## bilayer of a-Al₂O₃ on top of a-InGaZnO₄, O atom (bonded to 2 Ga at 1.78 to 1.95 Å and 1 Al at 1.94 Å; 3.9 Å from the defect's centre; 0.8 Å into the amorphous InGaZnO4 from the interface) at an O vacancy with added 2 H (charge +2; 1.7 Å into the amorphous InGaZnO4 from the interface) in a stack
HSE06 ΔSCF results
remark: atoms' shifts narrowly missed their lab check; one small model of the interface
core-level O 1s binding-energy shift (relative to the same atom without the defect): 1.01 eV

## monoclinic HfO₂, Sn_{Hf}–Ba_{Hf} pair, charge -2, atom: O with 1 Sn at 1.95 Å, 1 Hf at 2.02 Å and 1 Ba at 2.39 Å, 1.9 Å from the defect
r²SCAN ΔSCF results
remark: such values missed their lab check
core-level O 1s binding-energy shift (relative to the same site in the perfect crystal): -0.81 eV
core-level O 1s binding-energy shift (relative to the mean over O's sites in the perfect crystal): -1.05 eV
initial-state part of the O 1s shift (relative to the same site in the perfect crystal): -0.81 eV
final-state (screening) part of the O 1s shift (relative to the same site in the perfect crystal): 0.00 eV

## tetragonal SrTiO₃, Tc_{Ti} defect, charge +3, atom: O with 1 Tc at 1.86 Å, 1 Ti at 2.16 Å and 4 Sr at 2.75 to 2.90 Å, 1.9 Å from the defect
HSE06 ΔSCF on r²SCAN geometries results
remark: such values missed their lab check
core-level O 1s binding-energy shift (relative to the same site in the perfect crystal): 0.82 eV
core-level O 1s binding-energy shift (relative to the mean over O's sites in the perfect crystal): 0.83 eV

## bilayer of a-Al₂O₃ on top of a-In₃GaZn₂O₈, O atom (bonded to 2 Al at 1.71 to 1.75 Å and 1 In at 2.16 Å; 2.9 Å from the defect's centre; 0.9 Å into the amorphous In3GaZn2O8 from the interface) at an O vacancy (charge +2; 1.2 Å into the amorphous Al2O3 from the interface) in a stack
PBEsol ΔSCF on HSE06 geometries results
remark: atoms' shifts narrowly missed their lab check; one small model of the interface; includes a wider rearrangement of the stack
core-level O 1s binding-energy shift (relative to the mean line inside the amorphous In3GaZn2O8 without the defect): 0.82 eV
initial-state part of the O 1s shift (relative to the mean line inside the amorphous In3GaZn2O8 without the defect): -0.20 eV
final-state (screening) part of the O 1s shift (relative to the mean line inside the amorphous In3GaZn2O8 without the defect): 1.02 eV

## amorphous Al₂O₃ film on a β-Ga₂O₃(2̄01) substrate, O atom (bonded to 1 Al at 1.78 Å and 2 Ga at 1.85 to 2.02 Å; 1.9 Å from the defect's centre; 0.7 Å into the amorphous Al2O3 from the interface) at an O vacancy (charge +2; 0.8 Å into the β-Ga2O3 from the interface) in a stack
r²SCAN ΔSCF on HSE06 geometries results
remark: atoms' shifts narrowly missed their lab check; one small model of the interface; the glass has partly ordered; includes a wider rearrangement of the stack; includes this model's interface dipole
core-level O 1s binding-energy shift (relative to the mean line inside the β-Ga2O3 without the defect): 1.32 eV

## monoclinic ZrO2 in P21/c, La on Zr's site next to Ti on Zr's site, charge -1, atom: O with 3 Zr at 2.04 to 2.13 Å, 2.8 Å from the defect
r²SCAN ΔSCF results
remark: such values missed their lab check
core-level O 1s binding-energy shift (relative to the same site in the perfect crystal): -0.83 eV
core-level O 1s binding-energy shift (relative to the mean over O's sites in the perfect crystal): -0.60 eV
initial-state part of the O 1s shift (relative to the same site in the perfect crystal): -0.79 eV
final-state (screening) part of the O 1s shift (relative to the same site in the perfect crystal): -0.04 eV

## beta-Ga₂O₃ (010) (clean surface), O atom (bonded to H and C; donating an H bond to O) of intact adsorbed acetic acid, at a coverage of 0.73/nm²
HSE06 ΔSCF on r²SCAN+rVV10 geometries results
remark: not checked against measurements; the surface is metastable, as it has a lower form; at best metastable, as a reacted form is lower; a bond of the surface opens
core-level O 1s binding-energy shift (relative to O bonded to H and C in gaseous AcOH): -2.66 eV

## amorphous 3:2:1 indium-gallium-zinc oxide, O atom (neighbours Ga at 1.82 Å (which has 4 O), Ga at 1.89 Å (4 O), In at 2.08 Å (5 O); 3.35 Å from the defect) at an O vacancy holding one H (charge +1; as H on metal; the missing O was bonded to 1 In and 2 Ga; nearest metals Ga at 1.7 Å, Ga at 2.1 Å, In at 2.5 Å, Ga at 3.0 Å and Zn at 3.6 Å)
r²SCAN ΔSCF results
remark: not checked against measurements; a learned potential made the glass; without the cell's charged background, about 0.2 eV higher per unit of positive charge
core-level O 1s binding-energy shift (relative to its element's mean in the defect-free film): 0.19 eV

## o-Hf₀.₅Zr₀.₅O₂(100) on a-SiO₂, O atom (bonded to 2 Si at 1.70 to 1.75 Å, 1 Zr at 2.33 Å and 1 Hf at 2.59 Å; 2.3 Å from the defect's centre; 0.2 Å into the amorphous SiO2 from the interface) at an O vacancy (charge 0; 0.4 Å into the orthorhombic Hf0.5Zr0.5O2 from the interface) in a stack
HSE06 ΔSCF results
remark: atoms' shifts narrowly missed their lab check; one small model of the interface; the alloy is an ordered stand-in
core-level O 1s binding-energy shift (relative to the same atom without the defect): -0.47 eV

## amorphous HfO2 on amorphous Al2O3, O atom (bonded to 3 Al at 1.79 to 2.19 Å and 1 Hf at 2.34 Å; 2.4 Å from the defect's centre; 1.5 Å into the amorphous Al2O3 from the interface) at an O vacancy (charge +2; 0.3 Å into the amorphous Al2O3 from the interface) in a stack
r²SCAN ΔSCF on HSE06 geometries results
remark: atoms' shifts narrowly missed their lab check; one small model of the interface; includes a wider rearrangement of the stack; atoms move off their sites; the defect has rebonded away from its first site
core-level O 1s binding-energy shift (relative to the mean line inside the amorphous Al2O3 without the defect): 0.76 eV

## (0001) Al₀.₂₅Ga₀.₇₅N capped with Al₂O₃, O atom (bonded to 3 Al at 1.73 to 1.94 Å; 1.9 Å from the defect's centre; 4.2 Å into the amorphous Al2O3 from the interface at the Ga face (0001) of Al0.25Ga0.75N) at an O vacancy (charge 0; 2.7 Å into the amorphous Al2O3 from the interface at the Ga face (0001) of Al0.25Ga0.75N) in a stack
PBEsol ΔSCF on HSE06 geometries results
remark: atoms' shifts narrowly missed their lab check; one small model of the interface; the glass has partly ordered; atoms move off their sites
core-level O 1s binding-energy shift (relative to the mean line inside the amorphous Al2O3 without the defect): -0.55 eV
initial-state part of the O 1s shift (relative to the mean line inside the amorphous Al2O3 without the defect): -0.37 eV
final-state (screening) part of the O 1s shift (relative to the mean line inside the amorphous Al2O3 without the defect): -0.18 eV

## amorphous 1:1:2 indium-gallium-zinc oxide, O atom (neighbours Zn at 1.90 Å (which has 3 O), Ga at 1.90 Å (4 O), Zn at 2.02 Å (4 O); 3.12 Å from the defect) at an O vacancy with one H 3.7 Å away (charge -1; as H on metal; the missing O was bonded to 2 Ga and 1 Zn; the metals nearest to the vacant site are Zn at 1.4 Å, In at 1.9 Å, Zn at 2.3 Å, Ga at 3.0 Å and Zn at 3.3 Å)
LAK ΔSCF on r²SCAN geometries results
remark: not checked against measurements; a learned potential made the glass; metals trap two of the electrons, and in HSE06 such forms are almost never as stable as charge +1; without the cell's charged background, about 0.2 eV higher per unit of positive charge
core-level O 1s binding-energy shift (relative to its element's mean in the defect-free film): 0.02 eV